Computed values

* CrRh2 (I4/mmm, No. 139): PET-OMat-S (machine-learned potential) (remark: without LO-TO splitting) top zone-centre optical mode 288 cm⁻¹
* Mn8Si (I4/mmm), neutral Si-on-Mn antisite (next to 11 Mn and 1 Si), 27-atom cell, Mn-rich: r2SCAN (remark: doubtful: the cells may be in different spin or electronic states, so their differences needn't come from the stated change) energy of formation -10.38 eV
* CdAt2 (P-3m1, No. 164), atomically thin sheet, 1 layer: HLE16 ionization potential 7.38 eV
* Hf5N4 (I4/m): r²SCAN+D3(BJ) (remark: doubtful: it includes the strain energy of another functional's geometry) E_f -1.77 eV per atom
* RbCuTe3 (C2/c), (001) surface, 15.4 Å film: r2SCAN surface energy 0.25 J/m²
* TbPtP (P-6m2, No. 187), (11-20) facet, 4.1 Å film: PBEsol+SOC net spin moment 1.92 μB/atom
* ordered Mo0.75W0.25Se1.5S0.5 (Cm, No. 8): GW (G0W0@r²SCAN) calculated electronic band gap 1.25 eV
* ordered PbS0.25Se0.75 (P4/mmm, No. 123), neutral Se_Pb (next to 4 S and 2 Se), 32-atom cell: LDA calculated electronic gap between occupied and empty levels 0.000 eV
* PtPd3Al3Ge (R3, No. 146), In_Pd, 1 in 12: r²SCAN+SOC (remark: doubtful: it includes the strain energy of another functional's geometry) substitutional energy 3.21 eV
* MgCu6Si2 (P4/mmm, No. 123), neutral Mg_i, 36-atom cell: PBEsol density of states N(E) averaged over approximately EF ± 0.4 eV 0.286 states/eV per atom
* Ti2NbPd8 (C2/m, No. 12): r2SCAN length of lattice vector a 13.98 Å, lattice constant b 3.956 Å, cell parameter along the c axis 6.396 Å, ρ_calc 10.35 g cm⁻³, average nearest-neighbour interatomic distance 2.647 Å, β (conventional cell) 109.4 degrees
* LaNiP (P63/mmc, No. 194), Zn_Ni, 1 in 12: r²SCAN+rVV10 density of states N(E) averaged over approximately EF ± 0.4 eV 0.538 states/eV per atom
* Hf3VS4Se4 (Pm, No. 6), atomically thin sheet, 2 layers: rVV10 work function 5.84 eV
* In2AlAs2Sb (I-4m2), (100) surface, 10.8 Å film: PBEsol electron affinity χ 4.24 eV
* Si2Te (Cmcm, No. 63), atomically thin sheet, 1 layer: HLE17 ionization potential 5.39 eV
* NiCu3 (C2/m, No. 12), neutral V_Cu (site 1 of 3), 32-atom cell, Ni-rich: HSE06 (remark: doubtful: it includes the strain energy of another functional's geometry) energy of formation 1.36 eV
* YCu4Zn2 (I4/mmm), (100) surface, 15.9 Å film: PBEsol work function 4.26 eV
* BaNi2Si (Pmmn, No. 59), (100) facet, 8.0 Å film: HSE06 calculated electronic band gap 0.00 eV
* Mn2Rh3Ge (P-3m1, No. 164), (11-20) facet, 8.5 Å film: PBEsol work function 4.78 eV
* GaAl5 (P-3m1, No. 164), neutral V_Ga, 24-atom cell, Ga-rich: SCAN (remark: doubtful: it includes the strain energy of another functional's geometry) energy of formation 0.13 eV
* Zr3Fe2Cu, film with its surfaces parallel to the (110) planes, about 9 Å thick: PBEsol length of lattice vector a 4.421 Å, lattice constant b 9.696 Å, average nearest-neighbour interatomic distance 2.578 Å, distance between the outermost atomic planes 6.758 Å
* A15 Zr3Au (Pm-3n), Cu substituting for Au, 1 in 8: r2SCAN density of states N(E) averaged over approximately EF ± 0.4 eV 0.963 states/eV per atom
* Cd2OS (Pnma), Cu substituting for Cd (4-fold site), 1 in 16: r2SCAN substitutional energy 1.55 eV
* BaPdTe, film with its surfaces parallel to the (110) planes, about 11 Å thick (on the ordered crystal's own axes): LDA calculated electronic band gap 0.57 eV